Calculated properties

| formula | symmetry | functional | result |
|---|---|---|---|
| AlCrRhTi | F-43m | HSE06 | computed E_gap 0.00 eV |
| PoSe2Y2 | Immm | r2SCAN+rVV10 | electron effective mass along the a axis 0.38 m0; effective electron mass in the c direction 0.47 m0; effective mass of electrons along the crystallographic b axis 0.74 m0 |
| Cu2Pd2V | C2/m | r2SCAN | elastic constant C11 250 GPa; elastic constant C12 150 GPa; elastic constant C13 105 GPa; elastic constant C22 214 GPa; elastic constant C23 136 GPa; elastic constant C33 249 GPa |
| Tl2AcPu3O12 | C2/m | r2SCAN+U | EFG V_zz (Tl) -8.33 ×10²¹ V/m²; quadrupole asymmetry parameter for thallium 0.57; EFG V_zz (Ac) -29.5 ×10²¹ V/m²; quadrupole asymmetry parameter for actinium 0.34 |
| Cl6Tl2U | C2/m | r2SCAN+U | site-projected magnetic moment of U 1.88 Bohr magnetons |
| Mg8Rh2Cu | C2/m | r2SCAN | number of 4d electrons per rhodium atom in filled states 9.0; occupied Rh 4d band center relative to the Fermi level -2.10 eV; number of 3d electrons per copper atom in filled states 9.9; occupied Cu 3d band center relative to the Fermi level -2.94 eV |
| Mn12P7Tb2 | P-6 | r2SCAN | elastic constant C11 193 GPa; elastic constant C12 35.0 GPa; elastic constant C13 44.7 GPa; elastic constant C33 167 GPa; elastic constant C44 83.6 GPa |
| RbMnSb | P4/nmm | r2SCAN+rVV10 | shear modulus G 14.4 GPa; Young's modulus of elasticity 36.3 GPa; ν 0.26; calculated density 4.68 g/cc; bulk modulus under hydrostatic loading 25.2 GPa; universal anisotropic index 1.3 |
| Ti2IrPdCu2Al2 | P-4m2 | r2SCAN | real part of the dielectric constant at a wavelength of 633 nm -0.24; Im(ε) at 633 nm 21 |
| As3Ca3La | P2_13 | r2SCAN+rVV10 | ⟨V_Bader⟩(Ca) 14.6 Å^3; ⟨V_Bader⟩(La) 23.2 Å^3; ⟨V_Bader⟩(As) 38.5 Å^3 |
| CaMg6Y | Amm2 | r2SCAN | calcium 3d density of states at the Fermi energy per eV per calcium atom 1.03; yttrium 4d density of states at the Fermi energy per eV per yttrium atom 1.90 |
| BaCa5Sr | C2/c | r2SCAN | nearest-neighbour Ca–Ca distance 3.66 Å; Sr–Ca nearest-neighbor distance 3.79 Å; Ba–Ca nearest-neighbor distance 3.89 Å |